DFT results

Task: estimate the DFT-r2SCAN result for PZT 50/50 (Pb2ZrTiO6) (I4mm, No. 107).
Answer: density 7.94 g/cm3, formation energy ΔE_cp relative to the most competing phases 31 meV atom⁻¹ and E_coh per atom 5.92 eV/atom

Task: estimate the r²SCAN+rVV10 result for K2Na2BaSb2 (R3m, No. 160).
Answer: density 3.39 g/cm3, formation energy ΔE_cp relative to the most competing phases 48 meV atom⁻¹ and E_coh per atom 2.45 eV/atom

Q: What does r²SCAN+rVV10 give for CdIn3Sb4 (P-43m, No. 215)?
A: The density is 5.70 g/cm3, the formation energy ΔE_cp relative to the most competing phases is 63 meV atom⁻¹, the E_coh per atom is 2.65 eV/atom and the density of states at the Fermi energy is 0.35 per eV per atom.

Q: What does r²SCAN+rVV10 give for Zn3SbBr3 (Pm, No. 6)?
A: The density is 4.45 g/cm3, the formation energy ΔE_cp relative to the most competing phases is 47 meV atom⁻¹ and the E_coh per atom is 2.38 eV/atom.

Task: estimate the DFT-r2SCAN result for Ac2BeSnO6 (R-3).
Answer: density 9.13 g/cm3, formation energy ΔE_cp relative to the most competing phases 138 meV atom⁻¹ and E_coh per atom 5.99 eV/atom

Q: What does DFT (LDA) give for NaPbBi (P-6m2)?
A: The density is 8.39 g/cm3 and the density of states at the Fermi energy is 0.41 per eV per atom.

Q: What does DFT-r2SCAN give for LiHCl2 (R-3m)?
A: The density is 1.81 g/cm3, the formation energy ΔE_cp relative to the most competing phases is 42 meV atom⁻¹ and the E_coh per atom is 2.91 eV/atom.

Task: estimate the DFT-r2SCAN result for TbSc4S5 (R-3m, No. 166).
Answer: density 4.49 g/cm3, formation energy ΔE_cp relative to the most competing phases 22 meV atom⁻¹ and density of states at the Fermi energy 0.50 per eV per atom